DFT results

Compound  Space group  Functional  Heat of formation [eV per atom]
CsYCdSe3  Cmcm  DFT-LDA  -1.4
ZrAu2  I4/mmm  r²SCAN  -0.6